Calculated properties

1. SnPbC3Si3 [Pm]: hybrid DFT (HSE06) aggregate shear-wave velocity VS 2.226 km/s, Debye temperature derived from elastic moduli 293.5 K
2. Ge4S5O3 [P1]: DFT-PBEsol aggregate shear-wave velocity VS 2.234 km/s, Debye temperature derived from elastic moduli 267.7 K